First-principles data

Task: estimate the vdW-DF2 result for CdSnZn2Te4 (I-4).
Answer: hole mass (harmonic mean over directions) 0.580 m_e